First-principles data

Q: What does DFT-r2SCAN give for neutral V_S (3-fold site) in ZrSnS₂Se₂ (space group Cc) (24-atom supercell, referenced to the pure elements)?
A: The defect formation enthalpy ΔHf is 1.5 eV.

Task: estimate the DFT-HSE06 result for a neutral Mg vacancy in Li2MgMnF6 (space group R3) (40-atom cell).
Answer: computed widest DOS gap near the Fermi level EF 3.423 eV, net spin magnetic moment per cell 18 μ_B and highest spin moment of any atom 4.426 μ_B

Task: estimate the DFT-r2SCAN result for In_Pd in ZrPdSi (space group Pnma) (1 of 8 replaced).
Answer: ΔE_sub 2.4 eV

Q: What does DFT (LDA) give for RbScGeBr6 (space group P312) (remark: doubtful)?
A: The electron band mass is 7.31 m_0.

Q: What does DFT-PBEsol give for Ge_Al in MoCuAl₄ (space group I4/mmm) (1 of 16 replaced)?
A: The density of electronic states g(E) within roughly 0.4 eV on either side of the Fermi level is 0.216 states/eV per atom.

Task: estimate the DFT-PBEsol result for Cu_Cd (site 1 of 6) in Cd₂SSe (space group Pm) (1 of 12 replaced) (remark: doubtful).
Answer: net spin magnetic moment per cell 0.489 μ_B and highest spin moment of any atom 0.143 μ_B

Q: What does B3LYP give for NbGaF6 (space group P-1)?
A: The computed Eg is 4.3 eV.

Q: What does GAM give for MgZn3SeTe3 (space group Pmm2)?
A: The Debye temperature from elastic constants is 218.5 K.

Task: estimate the DFT-HSE06 result for Ba₁₁Sr₃ (space group C2/m).
Answer: density of electronic states g(E) within roughly 0.4 eV on either side of the Fermi level 1.534 states/eV per atom

Q: What does DFT (LDA) give for In₂Ga₆AsPSb₆ (space group Imm2) (remark: doubtful: it includes the strain energy of another functional's geometry)?
A: The excess enthalpy over a mechanical mixture of Amm2 InGa₃PSb₃ and Amm2 InGa₃AsSb₃ is 0.168 meV/atom.

Task: estimate the DFT-HSE06 result for Ga_In in Ni₃Au₂In₂ (space group R-3m) (25% Ga substitution) (remark: doubtful: this method may have relaxed the cell to another structure than the given one).
Answer: density of electronic states g(E) within roughly 0.4 eV on either side of the Fermi level 0.360 states/eV per atom

Q: What does r2SCAN+rVV10 give for neutral V_Ba in Ba₂ZnO₂Cl₂ (space group C2/m) (cell size N_atoms = 28)?
A: The net spin magnetic moment per cell is 2 μ_B and the highest spin moment of any atom is 0.632 μ_B.

Task: estimate the DFT-r2SCAN result for Mn substituting for Cu in BaCu2O2 (space group I41/amd) (1 in 12).
Answer: net spin magnetic moment per cell 4 μ_B and highest spin moment of any atom 3.411 μ_B

Task: estimate the PET-OMat-S (machine-learned potential) result for NbWO₄ (space group I4₁md) (remark: doubtful: it relaxed to a cell whose proportions differ from the given one's by over 8%).
Answer: Hill shear modulus 69.32 GPa, E_Hill 185.1 GPa, elastic tensor component C11 394.3 GPa, elastic tensor component C12 19.57 GPa, elastic tensor component C13 146.2 GPa and elastic tensor component C33 274.4 GPa

Q: What does DFT-r2SCAN give for Pt substituting for Cu in Ag5Cu (space group Amm2) (1 in 6)?
A: The density of electronic states g(E) within roughly 0.4 eV on either side of the Fermi level is 0.270 states/eV per atom.

Task: estimate the HISS result for Sc6As5Se (space group C2/m).
Answer: computed Eg 0.0 eV